Q: What does r2SCANh give for Sr27Se20S6 (Fm-3m) (remark: the crystal is unstable)?
A: The energy cost of selenium loss to the elemental solid is 4.80 eV per Se atom.

Task: estimate the r2SCAN+rVV10 result for Mg2HfSe4 (Cmmm) (remark: the crystal is unstable).
Answer: energy cost of selenium loss to the elemental solid 1.73 eV per Se atom